First-principles data

## amorphous HfO2 with 6.7 OH/nm², reaction [C2H2N3]* + HfCp(NMe2)3 → NMe2* + [C2H2N3]Hf(C5H5)(NMe2)2* (HfCp(NMe2)3 = (cyclopentadienyl)tris(dimethylamido)hafnium) at a full inhibitor layer of 1,2,4-triazole (bound by triazole + OH* → C2H2N3* + H2O; 4.2 per nm²), less one molecule per cell,, 1.19 nm² slab cell, gas phase at 10 Pa
transition-state theory on HSE06-D3(BJ)//r2SCAN+rVV10 results
remark: not checked against measurements; an unconfirmed saddle; one patch of a glass that a learned potential made; the product can fall back, so it assumes a further step that takes 1 s; with estimated vibrations
log10(r_net / s⁻¹) per site at 150 °C, competing reactions neglected: -11.3
log10(r_net / s⁻¹) per site at 250 °C, competing reactions neglected: -12.1
log10(r_net / s⁻¹) per site at 350 °C, competing reactions neglected: -13.2

## amorphous SiO2 with 4.1 OH/nm², Mo(CO)6 adsorbed on a full inhibitor layer of octylphosphonic acid (bound by OctPO3H2 + OH* → PC8H18O3* + H2O; 4.1 per nm²), lateral cell area: 1.45 nm²
transition-state theory on rev-vdW-DF2//r2SCAN+rVV10 results
remark: not checked against measurements; one patch of a glass that a learned potential made; the slab has a lower form; with estimated vibrations
log10[k_des,mol (s⁻¹)] at 150 °C: 12.8

## Si0.5Ge0.5(100)-p(2×2) (bare surface, buckled dimers), reaction SiCl4 → SiCl3* + Cl*, lateral cell area: 1.22 nm²
r2SCAN+rVV10 results
remark: one random arrangement of the alloy; the saddle covers only part of the step
zero-point energy of the transition state less that of the separated reactants: -0.01 eV

## bare Cu(111) slab, reaction [C2H3O2]* + Ru(chd)(CO)3 → [C2H3O2]Ru(chd)(CO)2* + CO (Ru(chd)(CO)3 = tricarbonyl(1,3-cyclohexadiene)ruthenium) at a full inhibitor layer of acetic acid (bound by AcOH → C2H3O2* + ½ H2; 6.7 per nm²), 1.48 nm² slab cell, gas phase at 10 Pa
transition-state theory on optB88-vdW//r2SCAN+rVV10 results
remark: not checked against measurements; an unconfirmed saddle; with estimated vibrations
log10(r_net / s⁻¹) per site at 150 °C, competing reactions neglected: -18.3
log10(r_net / s⁻¹) per site at 250 °C, competing reactions neglected: -14.9
log10(r_net / s⁻¹) per site at 350 °C, competing reactions neglected: -12.5

## bare W(110) slab, reaction HfI4 → HfI4* (between the inhibitors) at a full inhibitor layer of bis(dimethylamino)dimethylsilane (bound by SiMe2(NMe2)2 → SiC4H12N* + C2H6N*; 1.3 per nm²), 1.48 nm² slab cell, gas phase at 10 Pa
transition-state theory on optB88-vdW//r2SCAN+rVV10 results
remark: not checked against measurements; from a constrained structure, not a true saddle; the inhibitors move aside, over an unknown barrier; the top may be a constrained point on the way into the layer; with estimated vibrations
base-10 logarithm of the unimolecular rate constant from the adsorbed state in s⁻¹ at 250 °C: -1.8

## bare Rh(111) slab, MoO2Cl2 adsorbed, 0.99 nm² slab cell, gas phase at 10 Pa
transition-state theory on optB88-vdW//r2SCAN+rVV10 results
remark: not checked against measurements; its electronic state is in doubt; r2SCAN+rVV10's magnetism here may be an artefact
lg θeq for molecular adsorption at 250 °C, with no reactions considered: 0.0

## bare Mo(110), reaction C7H15F3NSi* → CH2* + C6H13F3NSi* at a full inhibitor layer of (dimethylamino)dimethyl(3,3,3-trifluoropropyl)silane (bound by SiMe2(C2H4CF3)(NMe2) → SiC7H15NF3* + ½ H2; 2.0 per nm²), 1.54 nm² cell
optB88-vdW//r2SCAN+rVV10 results
remark: r2SCAN+rVV10 missed its lab check on layers' densities and losses; the products may lie far above their lowest places; the reference surface relaxed to a lower form
reaction energy ΔE, products in the adsorbed state: -0.12 eV

## bare TiN(100), tricarbonyl(1,3-cyclohexadiene)ruthenium adsorbed on a full inhibitor layer of aniline (bound by aniline → C6H6N* + ½ H2; 4.5 per nm²), 1.78 nm² cell
transition-state theory on optB88-vdW//r2SCAN+rVV10 results
remark: not checked against measurements; with estimated vibrations
log10[k_des,mol (s⁻¹)] at 150 °C: 12.0

## bare Ru(0001) slab, reaction [C4H9S]* + TiI4 → I* + [C4H9S]TiI3 at a full inhibitor layer of butanethiol (bound by BuSH → C4H9S* + ½ H2; 5.7 per nm²), less one molecule per cell,, lateral cell area: 1.57 nm²
r2SCAN+rVV10 results
remark: not checked against measurements; from a constrained structure, not a true saddle; the products lie above the transition state; the top may be a constrained point on the way into the layer
TS energy relative to separated reactants: -0.34 eV

## β-Si3N4(0001) with 6.0 OH and 6.0 NH per nm², carrying the product of O-H* + Mo(C6H6)2 → O-Mo(C6H6)(C6H6·H)*, reaction Mo(C6H6)(C6H6·H)* + H2 → Mo(C6H6·H)(H2)* + C6H6 (with the co-reactant's H-H bond parted), 1.50 nm² cell
optB88-vdW//r2SCAN+rVV10 results
remark: not checked against measurements; a lower path may exist; a structure isn't fully relaxed; its electronic state is in doubt; the saddle may be that of another motion; the slab has a lower form
surface reaction barrier starting from the adsorbed state: 0.91 eV
TS energy relative to separated reactants: 0.80 eV

## bare Co(0001) slab, HfCl4 adsorbed on a full inhibitor layer of butylphosphonic acid (bound by BuPO3H2 → PC4H10O3* + ½ H2; 5.4 per nm²), less one molecule per cell,, lateral cell area: 1.47 nm²
transition-state theory on r2SCAN+rVV10 results
remark: not checked against measurements; with estimated vibrations
log10[k_des,mol (s⁻¹)] at 150 °C: 12.5